| Compound | Symmetry | System | Theory | Calculated bandgap [eV] |
|---|---|---|---|---|
| Al₄InSbAs₄ | R3m | - | MS2 | 1.12 |
| ZnRu₂V | P4/mmm | uniaxial strain ε = -0.5% along [110] | hybrid DFT (HSE06) | 0.00 |